First-principles data

DFT (r2SCAN) gives a dilute Cu solute in α-titanium (#194) (remark: it replaces Ti) a solution enthalpy referenced to the pure solute element of 0.18 eV, a solution enthalpy at the solid solubility limit of 0.53 eV, a misfit volume ΔV of -6.5 Å³ per solute atom and a strongest solute–vacancy binding energy among neighboring sites of 0.22 eV.

DFT (r2SCAN) predicts that a dilute Mn solute in W7Mo (#229) (remark: it replaces W; with a chemical potential of 0.0 eV for the replaced atom) has a solution enthalpy referenced to the pure solute element of 0.51 eV.